Computed values

HSE06 run on RbSbF6 [Fm-3m], on the lattice of CsSbF6 finished: calculated direct gap Eg,dir = 7.814 eV